DFT results

Compound  System  Theory  Remark  PKa at 25 °C
the aqueous equilibrium [Zn(SO4)(H2O)5] ⇌ [Zn(SO4)(OH)(H2O)4]⁻ + H⁺  ligand, in any protonation state: sulfate  LC-ωPBE-D3(BJ)/SMD//B3LYP-D4 with no outer waters and a literature proton hydration energy  the same calculation in ωB97M-V/SMD missed its lab check; the method's mean absolute error on like measurements is 4.1 log units  13.0
reaction [Ta(C6H4O2)(OH)3(H2O)](aq) ⇌ [TaO(C6H4O2)(OH)2(H2O)]⁻(aq) + H⁺(aq)  ligand, in any protonation state: catecholate  PBE0-D3(BJ)/SMD//B3LYP-D4 with no outer waters and a literature proton hydration energy  the same calculation in ωB97M-V/SMD missed its lab check; the method's mean absolute error on like measurements is 4.1 log units  6.5
the aqueous equilibrium C3H7NO2 ⇌ C3H6NO2⁻ + H⁺  ligand, in any protonation state: β-alaninate  DLPNO-CCSD(T)/CBS//B3LYP-D4 plus ωB97M-V/SMD solvation with no outer waters and a literature proton hydration energy  the same calculation in ωB97M-V/SMD missed its lab check; the method's mean absolute error on like measurements is 3.2 log units  12.4
ionization equilibrium Co(C6H4O2)(H2O)4 ⇄ H⁺ + Co(C6H4O2)(OH)(H2O)⁻ + 2 H2O in aqueous medium  ligand, in any protonation state: catecholate  LC-ωPBE-D3(BJ)/SMD//B3LYP-D4 with no outer waters and a literature proton hydration energy  the same calculation in ωB97M-V/SMD missed its lab check; the method's mean absolute error on like measurements is 4.1 log units  9.5